DFT results

| compound | symmetry | theory | plasma frequency [eV] | rms Fermi velocity [×10⁵ m/s] | resistivity times mean free path [×10⁻¹⁶ Ω m²] | lowest plasma frequency [eV] | highest plasma frequency [eV] | resistivity times mean free path along best axis [×10⁻¹⁶ Ω m²] |
|---|---|---|---|---|---|---|---|---|
| LaIr<sub>5</sub>Si<sub>2</sub> | #71 | r²SCAN | 4.42 | 4.28 | 11.8 | 4.03 | 4.93 | 9.74 |
| Mn<sub>16</sub>SiC<sub>4</sub> | #12 | r²SCAN | 1.11 | 1.16 | 51.6 | 0.84 | 1.37 | 36.2 |
| Co4Pt3 | I4/mmm | r²SCAN | 6.77 | 5.50 | 7.14 | 5.38 | 7.37 | 5.82 |
| Sc<sub>3</sub>IrPd<sub>2</sub>Sn<sub>3</sub> | #189 | r²SCAN | 3.03 | 4.36 | 25.2 | 1.31 | 4.91 | 10.4 |
| MgHf<sub>2</sub>Au<sub>2</sub> | #127 | r²SCAN | 3.50 | 4.24 | 17.9 | 2.53 | 4.89 | 9.58 |
| Sc<sub>5</sub>Mg<sub>2</sub>Hf | #139 | r²SCAN | 2.55 | 2.55 | 21.7 | 1.79 | 2.86 | 17.4 |
| Zr<sub>4</sub>AlAs | #124 | r²SCAN | 3.02 | 3.57 | 21.8 | 2.66 | 3.64 | 18.5 |
| Ca2Cu15Zn2 | R-3m | r²SCAN | 5.58 | 6.75 | 11.2 | 5.29 | 6.12 | 9.94 |